We ran r2SCAN+rVV10 on one H2 molecule in glassy Si₂N₂O (at one cell's bottleneck, in a ring of 5 Si, 4 N and 1 O atoms, centred 1.87 Å from the nearest atom of the undisturbed glass, closest contact H to N 1.93 Å, at the transition state) (remark: a learned potential made the glass) and found that its atoms-in-molecules (AIM) net molecular charge is -0.03 e, its bond length of the molecule is 0.740 Å, its maximum host-atom displacement is 0.31 Å and its host strain energy is 0.42 eV.